We ran r2SCAN on HfPd6Ga [P4/mmm] and found that its unscreened plasma energy of the conduction electrons is 3.78 eV, its minimum principal-axis bare plasma energy ħω_p,min is 3.70 eV, its first (lowest) plasmon energy is 9.98 eV, its solar absorptivity of the opaque material is 43 %, its T_lum (film thickness 10 nm) is 14 % and its width of the hyperbolic frequency range is 0.00 eV.
We ran r²SCAN+rVV10 on CaSn2Sb2 [Cmcm] and found that its unscreened plasma energy of the conduction electrons is 3.71 eV, its minimum principal-axis bare plasma energy ħω_p,min is 1.75 eV, its first (lowest) plasmon energy is 13.83 eV, its localized surface plasmon resonance quality factor −ε1/ε2 at 633 nm is 0.56, its solar absorptivity of the opaque material is 30 % and its T_lum (film thickness 10 nm) is 15 %.
We ran r2SCAN on SrMgAl [C2/m] and found that its unscreened plasma energy of the conduction electrons is 3.41 eV, its minimum principal-axis bare plasma energy ħω_p,min is 2.50 eV, its first (lowest) plasmon energy is 10.52 eV, its localized surface plasmon resonance quality factor −ε1/ε2 at 633 nm is 0.41, its solar absorptivity of the opaque material is 39 % and its T_lum (film thickness 10 nm) is 27 %.
When Ba4Re6O19 [I23] is calculated with r2SCAN, the unscreened plasma energy of the conduction electrons is 1.63 eV, the first (lowest) plasmon energy is 18.99 eV, the solar absorptivity of the opaque material is 65 %, the T_lum (film thickness 10 nm) is 74 % and the average interband ε₂ between 800 and 2500 nm is 12.
We ran r2SCAN on ErPt2Si2 [P4/nmm] and found that its unscreened plasma energy of the conduction electrons is 5.12 eV, its minimum principal-axis bare plasma energy ħω_p,min is 4.21 eV, its first (lowest) plasmon energy is 18.87 eV, its localized surface plasmon resonance quality factor −ε1/ε2 at 633 nm is 0.19, its solar absorptivity of the opaque material is 44 % and its T_lum (film thickness 10 nm) is 40 %.
We ran r²SCAN+rVV10 on TlBa3I2 [Immm] and found that its unscreened plasma energy of the conduction electrons is 1.97 eV, its minimum principal-axis bare plasma energy ħω_p,min is 1.16 eV, its first (lowest) plasmon energy is 10.01 eV, its solar absorptivity of the opaque material is 67 %, its T_lum (film thickness 10 nm) is 59 % and its width of the hyperbolic frequency range is 0.00 eV.
When PrRhSi2 [Cmcm] is calculated with r2SCAN, the unscreened plasma energy of the conduction electrons is 4.86 eV, the minimum principal-axis bare plasma energy ħω_p,min is 2.99 eV, the first (lowest) plasmon energy is 16.07 eV, the solar absorptivity of the opaque material is 45 %, the T_lum (film thickness 10 nm) is 32 % and the width of the hyperbolic frequency range is 0.00 eV.
When Pt3Ge [C2/m] is calculated with r2SCAN, the unscreened plasma energy of the conduction electrons is 1.85 eV, the minimum principal-axis bare plasma energy ħω_p,min is 1.63 eV, the first (lowest) plasmon energy is 23.79 eV, the solar absorptivity of the opaque material is 42 %, the T_lum (film thickness 10 nm) is 15 % and the width of the hyperbolic frequency range is 0.00 eV.
When Sc4GeSiC2 [P-6m2] is calculated with r2SCAN, the unscreened plasma energy of the conduction electrons is 4.90 eV, the minimum principal-axis bare plasma energy ħω_p,min is 0.91 eV, the first (lowest) plasmon energy is 13.43 eV, the localized surface plasmon resonance quality factor −ε1/ε2 at 633 nm is 0.15, the solar absorptivity of the opaque material is 46 % and the T_lum (film thickness 10 nm) is 32 %.
When Ca3Hg2 [P4/mbm] is calculated with r2SCAN, the unscreened plasma energy of the conduction electrons is 4.10 eV, the minimum principal-axis bare plasma energy ħω_p,min is 3.90 eV, the first (lowest) plasmon energy is 4.03 eV, the optical transparency window width ΔE above the plasmon is 0.00 eV, the localized surface plasmon resonance quality factor −ε1/ε2 at 633 nm is 1.5 and the solar absorptivity of the opaque material is 26 %.
When EuPd2Cu3 [P6/mmm] is calculated with r2SCAN, the unscreened plasma energy of the conduction electrons is 4.55 eV, the minimum principal-axis bare plasma energy ħω_p,min is 4.43 eV, the localized surface plasmon resonance quality factor −ε1/ε2 at 633 nm is 0.41, the solar absorptivity of the opaque material is 38 %, the T_lum (film thickness 10 nm) is 32 % and the width of the hyperbolic frequency range is 0.00 eV.
We ran r2SCAN on La2Mg3Pd2Al [Cm] and found that its unscreened plasma energy of the conduction electrons is 2.87 eV, its minimum principal-axis bare plasma energy ħω_p,min is 2.23 eV, its first (lowest) plasmon energy is 11.39 eV, its localized surface plasmon resonance quality factor −ε1/ε2 at 633 nm is 0.24, its solar absorptivity of the opaque material is 39 % and its T_lum (film thickness 10 nm) is 23 %.
When YTiPd6 [P4/mmm] is calculated with r2SCAN, the unscreened plasma energy of the conduction electrons is 3.69 eV, the first (lowest) plasmon energy is 9.21 eV, the solar absorptivity of the opaque material is 44 %, the T_lum (film thickness 10 nm) is 16 %, the width of the hyperbolic frequency range is 0.00 eV and the average interband ε₂ between 800 and 2500 nm is 15.
We ran r2SCAN on Cu3Bi [Pm-3m] and found that its unscreened plasma energy of the conduction electrons is 7.97 eV, its first (lowest) plasmon energy is 14.79 eV, its localized surface plasmon resonance quality factor −ε1/ε2 at 633 nm is 0.19, its solar absorptivity of the opaque material is 29 %, its T_lum (film thickness 10 nm) is 20 % and its average interband ε₂ between 800 and 2500 nm is 14.
We ran r2SCAN on Ti2Ta2VB6 [Cmmm] and found that its unscreened plasma energy of the conduction electrons is 3.50 eV, its minimum principal-axis bare plasma energy ħω_p,min is 2.57 eV, its first (lowest) plasmon energy is 22.76 eV, its solar absorptivity of the opaque material is 45 %, its T_lum (film thickness 10 nm) is 27 % and its width of the hyperbolic frequency range is 0.00 eV.
We ran r2SCAN on PdPtSb2 [P-3m1] and found that its unscreened plasma energy of the conduction electrons is 6.29 eV, its minimum principal-axis bare plasma energy ħω_p,min is 5.93 eV, its first (lowest) plasmon energy is 15.74 eV, its localized surface plasmon resonance quality factor −ε1/ε2 at 633 nm is 0.73, its solar absorptivity of the opaque material is 31 % and its T_lum (film thickness 10 nm) is 27 %.
When TiMnCoPt [F-43m] is calculated with r2SCAN, the unscreened plasma energy of the conduction electrons is 3.65 eV, the first (lowest) plasmon energy is 13.43 eV, the solar absorptivity of the opaque material is 47 %, the T_lum (film thickness 10 nm) is 13 % and the average interband ε₂ between 800 and 2500 nm is 18.
When Y2Pd3PtAl2 [P3m1] is calculated with r2SCAN, the unscreened plasma energy of the conduction electrons is 4.85 eV, the minimum principal-axis bare plasma energy ħω_p,min is 3.76 eV, the first (lowest) plasmon energy is 12.96 eV, the localized surface plasmon resonance quality factor −ε1/ε2 at 633 nm is 0.82, the solar absorptivity of the opaque material is 36 % and the T_lum (film thickness 10 nm) is 50 %.
We ran r2SCAN on Ta2OsB2 [P4/mnc] and found that its unscreened plasma energy of the conduction electrons is 3.24 eV, its minimum principal-axis bare plasma energy ħω_p,min is 3.18 eV, its solar absorptivity of the opaque material is 44 %, its T_lum (film thickness 10 nm) is 21 %, its width of the hyperbolic frequency range is 0.00 eV and its average interband ε₂ between 800 and 2500 nm is 42.
When Ag7Al3 [Pmm2] is calculated with r2SCAN, the unscreened plasma energy of the conduction electrons is 5.95 eV, the minimum principal-axis bare plasma energy ħω_p,min is 4.86 eV, the first (lowest) plasmon energy is 8.81 eV, the localized surface plasmon resonance quality factor −ε1/ε2 at 633 nm is 1.2, the solar absorptivity of the opaque material is 19 % and the T_lum (film thickness 10 nm) is 21 %.
When Fe2TaGe [Fm-3m] is calculated with r2SCAN, the unscreened plasma energy of the conduction electrons is 3.71 eV, the first (lowest) plasmon energy is 21.12 eV, the solar absorptivity of the opaque material is 49 %, the T_lum (film thickness 10 nm) is 22 % and the average interband ε₂ between 800 and 2500 nm is 19.
We ran r²SCAN+rVV10 on Ba2Y3Se6 [C2/m] and found that its unscreened plasma energy of the conduction electrons is 2.54 eV, its minimum principal-axis bare plasma energy ħω_p,min is 2.35 eV, its first (lowest) plasmon energy is 1.11 eV, its optical transparency window width ΔE above the plasmon is 1.94 eV, its solar absorptivity of the opaque material is 76 % and its T_lum (film thickness 10 nm) is 91 %.
We ran r2SCAN on Sc2BiP [R-3m] and found that its unscreened plasma energy of the conduction electrons is 3.11 eV, its minimum principal-axis bare plasma energy ħω_p,min is 2.33 eV, its first (lowest) plasmon energy is 16.32 eV, its solar absorptivity of the opaque material is 56 %, its T_lum (film thickness 10 nm) is 30 % and its width of the hyperbolic frequency range is 0.00 eV.
When Mg2Pd5As2 [P4/mmm] is calculated with r2SCAN, the unscreened plasma energy of the conduction electrons is 3.98 eV, the minimum principal-axis bare plasma energy ħω_p,min is 3.75 eV, the first (lowest) plasmon energy is 12.78 eV, the localized surface plasmon resonance quality factor −ε1/ε2 at 633 nm is 0.62, the solar absorptivity of the opaque material is 37 % and the T_lum (film thickness 10 nm) is 27 %.
We ran r2SCAN on YNiCu [P-6m2] and found that its unscreened plasma energy of the conduction electrons is 4.66 eV, its minimum principal-axis bare plasma energy ħω_p,min is 4.04 eV, its first (lowest) plasmon energy is 12.49 eV, its localized surface plasmon resonance quality factor −ε1/ε2 at 633 nm is 0.25, its solar absorptivity of the opaque material is 38 % and its T_lum (film thickness 10 nm) is 24 %.
We ran r2SCAN on V4W2Al3C3 [C2/c] and found that its unscreened plasma energy of the conduction electrons is 4.05 eV, its minimum principal-axis bare plasma energy ħω_p,min is 2.56 eV, its first (lowest) plasmon energy is 22.22 eV, its solar absorptivity of the opaque material is 48 %, its T_lum (film thickness 10 nm) is 33 % and its width of the hyperbolic frequency range is 0.00 eV.
When Y2Mg [P4/mmm] is calculated with r2SCAN, the unscreened plasma energy of the conduction electrons is 2.61 eV, the minimum principal-axis bare plasma energy ħω_p,min is 1.13 eV, the first (lowest) plasmon energy is 11.78 eV, the solar absorptivity of the opaque material is 45 %, the T_lum (film thickness 10 nm) is 30 % and the width of the hyperbolic frequency range is 0.00 eV.
We ran r2SCAN on CoIr2 [P-3m1] and found that its unscreened plasma energy of the conduction electrons is 6.79 eV, its minimum principal-axis bare plasma energy ħω_p,min is 4.36 eV, its localized surface plasmon resonance quality factor −ε1/ε2 at 633 nm is 0.94, its solar absorptivity of the opaque material is 22 %, its T_lum (film thickness 10 nm) is 14 % and its width of the hyperbolic frequency range is 0.00 eV.
We ran r2SCAN on Sc3Ag4Si4 [Immm] and found that its unscreened plasma energy of the conduction electrons is 3.55 eV, its minimum principal-axis bare plasma energy ħω_p,min is 2.83 eV, its first (lowest) plasmon energy is 13.90 eV, its solar absorptivity of the opaque material is 46 %, its T_lum (film thickness 10 nm) is 29 % and its width of the hyperbolic frequency range is 0.00 eV.
We ran r2SCAN on Zr2InN [Cmcm] and found that its unscreened plasma energy of the conduction electrons is 3.60 eV, its minimum principal-axis bare plasma energy ħω_p,min is 3.02 eV, its first (lowest) plasmon energy is 14.36 eV, its solar absorptivity of the opaque material is 45 %, its T_lum (film thickness 10 nm) is 26 % and its width of the hyperbolic frequency range is 0.00 eV.
When SrCu5As2 [Immm] is calculated with r2SCAN, the unscreened plasma energy of the conduction electrons is 4.44 eV, the minimum principal-axis bare plasma energy ħω_p,min is 3.88 eV, the first (lowest) plasmon energy is 14.80 eV, the solar absorptivity of the opaque material is 50 %, the T_lum (film thickness 10 nm) is 42 % and the width of the hyperbolic frequency range is 0.00 eV.
We ran r2SCAN on Sc2IrSn [P4/mmm] and found that its unscreened plasma energy of the conduction electrons is 3.99 eV, its minimum principal-axis bare plasma energy ħω_p,min is 3.68 eV, its first (lowest) plasmon energy is 13.37 eV, its solar absorptivity of the opaque material is 45 %, its T_lum (film thickness 10 nm) is 21 % and its width of the hyperbolic frequency range is 0.00 eV.